Computed values

Q: What does r2SCAN meta-GGA give for Si2SnGe (space group P31m) (-2% (0001) biaxial strain)?
A: The E_strain is 11.37 meV atom⁻¹ and the average in-plane stress (tensile positive) is -3.921 GPa.

Task: estimate the MACE-MPA-0 (machine-learned potential) result for FeCoB2 (space group I-4m2) (+2% uniaxial strain along [100]).
Answer: E_strain 1.992 meV atom⁻¹ and σ (uniaxial, tension positive) 4.092 GPa

Task: estimate the PET-MAD-S 1.6 (machine-learned potential) result for BaCaTi2O6 (space group P4/mmm) (+4.5% (001) biaxial strain).
Answer: E_strain 49.28 meV atom⁻¹ and average in-plane stress (tensile positive) 13.32 GPa

Q: What does MACE-MPA-0 (machine-learned potential) give for AlB2N3 (space group Imm2) (sheared by +2.25% between the [010] and [001] axes)?
A: The E_strain is 2.675 meV atom⁻¹ and the shear stress is 5.207 GPa.